Calculated properties

formula; system; method; result
intermediate in the aqueous cleavage of the As-O bond of As(OH)2-OAs(OH)2 (a cluster model of the native oxide of a III-V compound of As) by water; "3 further explicit waters, in pure water, associative path; at this point: adduct"; B3LYP-D4/C-PCM; As–O distance to the leaving group 2.343 Å
gaseous AsO2I⁻; doublet, anion of: iododioxoarsenic; ωB97X-D3(BJ); "distance from the arsenic centre to a ligand oxygen atom 1.644 Å; As–I distance 2.712 Å; angle between the As–I and As–O bonds 107 deg; O–As–O angle 121 deg"
gaseous As(OEt); name: ethoxoarsenic; ωB97X-D3(BJ); As–O distance 1.769 Å
second transition state in the aqueous cleavage of the As-O bond of As(OH)2-OAs(OH)2 (a cluster model of the native oxide of a III-V compound of As) by F⁻; "3 further explicit waters, etchant at 1 mol/L, associative path; at this point: As-O breaks"; B3LYP-D4/C-PCM; "As–O distance to the leaving group 3.267 Å; imag. freq. (abs. value) 59 1/cm"
transition state in the aqueous cleavage of the As-O bond of As(OH)2-OAs(OH)2 (a cluster model of the native oxide of a III-V compound of As) by HF2⁻; "3 further explicit waters, etchant at 1 mol/L, direct path with no adduct; at this point: As-F forms, As-O breaks and H transfer"; B3LYP-D4/C-PCM; "As–O distance to the leaving group 2.120 Å; imag. freq. (abs. value) 238 1/cm; internuclear distance of the nascent As–F bond 2.105 Å; ∠(forming bond, bond to LG) 178 deg"
gaseous AsO⁻; triplet, anion of: arsenic monoxide; ωB97X-D3(BJ); As–O distance 1.681 Å
gaseous AsOF2; name: difluorooxoarsenic; ωB97X-D3(BJ); "As–O distance 1.653 Å; distance from the arsenic centre to a ligand fluorine atom 1.718 Å; F–As–F angle 96 deg; angle between the As–F and As–O bonds 109 deg"